First-principles data

rev-vdW-DF2 gives CH2CHCHCH adspecies on the Si termination of tetragonal MoSi2(112) a shortest C-Si distance (adsorbate C, surface Si) of 1.82 Å, a shortest C-Mo distance (adsorbate C, surface Mo) of 2.46 Å, a d_max(C-H) within the adsorbate of 1.10 Å and a d_max(C-C) within the adsorbate of 1.48 Å.